First-principles data

formula  case  method  remark  result
Mo(110), with half a layer of O in threefold hollows (2×1)  reaction MoO2Cl2 → MoO2Cl* + Cl* at a full inhibitor layer of aniline (bound by aniline → C6H6N* + ½ H2; 3.9 per nm²), less one molecule per cell,, 1.82 nm² cell  r²SCAN+rVV10  the inhibitors move aside, over an unknown barrier  shorter of the two Mo-Cl distances involved in the reaction at the transition state 2.54 Å; transition-state Mo-Cl distance of the reacting pairs, longer of the two 2.99 Å; interatomic distance between the reacting molybdenum and oxygen atoms at the transition state 2.31 Å
bare Rh(111)  reaction MoCl5 → MoCl4* + Cl* at a full inhibitor layer of butanethiol (bound by BuSH → C4H9S* + ½ H2; 7.0 per nm²), less one molecule per cell,, 0.99 nm² cell  r²SCAN+rVV10  an inhibitor lifts off the surface, over an unknown barrier; includes a rearrangement of the surface; r2SCAN+rVV10's magnetism here may be an artefact; the inhibitors move aside, over an unknown barrier; the reference layer relaxed to a lower form  interatomic distance between the reacting molybdenum and chlorine atoms at the transition state 2.95 Å; interatomic distance between the reacting molybdenum and rhodium atoms at the transition state 2.56 Å; interatomic distance between the reacting chlorine and rhodium atoms at the transition state 2.41 Å
clean C54-TiSi<sub>2</sub>(001) surface  reaction MoCl5 → MoCl4* + Cl* at a full inhibitor layer of bis(dimethylamino)dimethylsilane (bound by SiMe2(NMe2)2 → SiC4H12N* + C2H6N*; 1.3 per nm²), less one molecule per cell,, lateral cell area: 1.57 nm²  r²SCAN+rVV10  its electronic state is in doubt; the slab has a lower form  interatomic distance between the reacting molybdenum and chlorine atoms at the transition state 3.38 Å; interatomic distance between the reacting molybdenum and silicon atoms at the transition state 2.52 Å; interatomic distance between the reacting chlorine and titanium atoms at the transition state 2.36 Å
bare TiN(100)  reaction MoO2Cl2 → MoO2Cl* + Cl* at a full inhibitor layer of hexafluoroacetylacetone (enol) (bound by Hhfac → C5HO2F6* + ½ H2; 2.8 per nm²), less one molecule per cell,, 1.78 nm² cell  r²SCAN+rVV10  -  interatomic distance between the reacting molybdenum and chlorine atoms at the transition state 2.92 Å; interatomic distance between the reacting molybdenum and titanium atoms at the transition state 2.66 Å; interatomic distance between the reacting chlorine and titanium atoms at the transition state 2.56 Å
clean (110) surface of tungsten  reaction MoCl5 → MoCl4* + Cl* at a full inhibitor layer of acetone (bound by acetone → C3H5O* + ½ H2; 4.7 per nm²), less one molecule per cell,, lateral cell area: 1.48 nm²  r²SCAN+rVV10  the inhibitors move aside, over an unknown barrier  interatomic distance between the reacting molybdenum and chlorine atoms at the transition state 3.21 Å; interatomic distance between the reacting molybdenum and tungsten atoms at the transition state 3.49 Å; interatomic distance between the reacting chlorine and tungsten atoms at the transition state 2.40 Å
clean (111) surface of platinum  reaction MoO2Cl2 → MoO2Cl* + Cl* at a full inhibitor layer of pyridine (bound by pyridine → C5H4N* + ½ H2; 4.2 per nm²), less one molecule per cell,, lateral cell area: 1.67 nm²  r²SCAN+rVV10  -  interatomic distance between the reacting molybdenum and chlorine atoms at the transition state 2.56 Å; interatomic distance between the reacting molybdenum and platinum atoms at the transition state 2.53 Å; interatomic distance between the reacting chlorine and platinum atoms at the transition state 3.44 Å
non-crystalline RuO<sub>2</sub> skin on Ru(0001) carrying 3.8 OH groups per nm² (native oxide of ruthenium, modelled)  reaction MoCl5 → MoCl4* + Cl* at a full inhibitor layer of acetylacetone (enol) (bound by Hacac + OH* → C5H7O2* + H2O; 2.5 per nm²), lateral cell area: 1.57 nm²  r²SCAN+rVV10  one patch of a glass that a learned potential made  interatomic distance between the reacting molybdenum and chlorine atoms at the transition state 3.12 Å; interatomic distance between the reacting chlorine and ruthenium atoms at the transition state 2.37 Å